| compound | system | functional | remark | result |
|---|---|---|---|---|
| H-terminated Si(110) (one H per surface Si atom) | etch step (*Si)(*SiH)2SiH + H2O(g) → (*Si)(*SiH)SiH(OH) + *SiH2 (H2O breaking the Si-Si chain bond), periodic slab with a lateral area of 1.25 nm² | r2SCAN+rVV10 | its k-points omit Γ, so the gap may be too wide | highest occupied level of the slab (before the step, relative to vacuum) -5.31 eV; lowest unoccupied level of the slab (before the step, relative to vacuum) -3.23 eV |
| (101)-oriented α-cristobalite SiO2 with 4.9 single surface silanol groups per square nanometer | etch step (*CH2)(*O)2SiF + H2O(g) → (*CH2)(*O)SiF(OH) + *OH (H2O breaking the Si-O back bond; CH2 in place of one of the site's O neighbours), periodic slab with a lateral area of 1.63 nm² | r2SCAN+rVV10 | - | highest occupied level of the slab (before the step, relative to vacuum) -8.19 eV; lowest unoccupied level of the slab (before the step, relative to vacuum) -1.49 eV; change in the cell's outward dipole (at the transition state, from the surface before the step) 0.27 e Å |
| β-Si3N4(0001) (NH2: 6.0/nm², NH: 6.0/nm²) | reaction N-SiH2(NEt2)* + NH2 → N-SiH(NEt2)* + NH3 (hydrogen abstraction by a radical; following N-H* + SiH2(NEt2)2 → N-SiH2(NEt2)* + HNEt2; the grafted Si is bonded to one NH of the surface), periodic cell with a 1.50 nm² cross section | r2SCAN+rVV10 | - | highest occupied level of the slab (before the step, relative to vacuum) -4.36 eV; lowest unoccupied level of the slab (before the step, relative to vacuum) -0.60 eV; change in the cell's outward dipole (at the transition state, from the surface before the step) 0.20 e Å |
| 4H-SiC(11-20) with hydrogen surface termination | neutral Sn atom on Si's site, periodic cell with a 1.07 nm² cross section | r2SCAN+rVV10 | its k-points omit Γ, so the gap may be too wide | highest occupied level of the slab (with Sn in the fifth atomic layer, relative to vacuum) -5.42 eV; lowest unoccupied level of the slab (with Sn in the fifth atomic layer, relative to vacuum) -1.91 eV |
| hydroxyl-covered hexagonal La2O3(0001) (OH coverage 10.0 nm⁻²) | inhibitor layer of aniline (bound by aniline + OH* → C6H6N* + H2O), lateral cell area 1.20 nm², 0.8 molecules per square nanometre | r2SCAN+rVV10 | sensitive to the site; the slab has a lower form | highest occupied level of the slab (relative to vacuum) -4.57 eV; lowest unoccupied level of the slab (relative to vacuum) -1.21 eV |
| originally adsorbate-free diamond(100) with rows of non-buckled dimers in 2×1 order, with 23.7 H nm⁻² added by adsorption | lateral cell area of 1.01 nm² | HSE06//r2SCAN+rVV10 | a rebuilt layer, which a real surface needn't reach; r2SCAN+rVV10 missed its lab check on level shifts; r2SCAN+rVV10's magnetism here may be an artefact | highest occupied level of the slab (relative to vacuum) -4.66 eV; lowest unoccupied level of the slab (relative to vacuum) -0.59 eV |
| clean (10-10) facet of GaN | etch step CH3Cl(g) → CH3 (on 1 N) + Cl (on 1 Ga) (CH3Cl breaking its C-Cl bond), periodic slab with a lateral area of 0.99 nm² | r2SCAN+rVV10 | - | highest occupied level of the slab (before the step, relative to vacuum) -5.88 eV; lowest unoccupied level of the slab (before the step, relative to vacuum) -3.96 eV; change in the cell's outward dipole (at the transition state, from the surface before the step) 0.13 e Å |
| amorphous Al2O3 with 7.2 OH/nm² | full inhibitor layer of imidazole (bound by imidazole → imidazole*), lateral cell area 1.11 nm², 1.8 molecules per square nanometre | r2SCAN+rVV10 | one more molecule would fit; one patch of a glass that a learned potential made; the slab has a lower form | highest occupied level of the slab (relative to vacuum) -4.85 eV; lowest unoccupied level of the slab (relative to vacuum) -0.35 eV |